Task: estimate the vdW-DF3-opt2 result for germanium on the iridium site in A15 V3Ir (substituted fraction x = 1/8).
Answer: N(E) within ~0.4 eV of E_F 0.879 states/eV per atom

Task: estimate the hybrid DFT (HSE06) result for a neutral sulfur-on-antimony antisite defect in La3Sb2S (P-3m1, #164) (24-atom simulation cell).
Answer: N(E) within ~0.4 eV of E_F 0.287 states/eV per atom